RPBE//r2SCAN+rVV10 run on otherwise hydrogen-terminated Ge(110) surface, reaction Si2H5* + H* → SiH2* + SiH4(g) (elimination from an adsorbed fragment; the group's SiH3 leaves with the other site's H) at two bonded surface atoms (Ge-Si2H5 and Ge-H), 1.36 nm² slab cell (remark: not checked against measurements; other bonds change too) finished: reaction energy (to the separated products) = 0.99 eV, reaction energy (to the adsorbed products, before desorption) = 1.09 eV, desorption energy of the gaseous product = -0.10 eV